Task: estimate the r²SCAN+rVV10//rev-vdW-DF2 result for the MoSi2(10-11) surface reaction CH3C(CH)CH* → CH2C(CH)CH* + H* (hexagonal crystal structure, Si-terminated slab) (remark: not checked against measurements).
Answer: reaction energy for separately adsorbed reactants and products 0.19 eV